Computed values

Compound, Space group, Theory, Unscreened plasma energy of the conduction electrons [eV], Smallest principal Drude plasma energy ħω_p [eV], Lowest plasmon excitation energy [eV], αs (opaque sample) [%], Daylight transmittance of a 10 nm film [%], Hyperbolic bandwidth [eV]
Mn2Nd2BaO7, "I4/mmm, No. 139", r²SCAN+U, 2.28, 0.35, 11.36, 75, 85, 0.69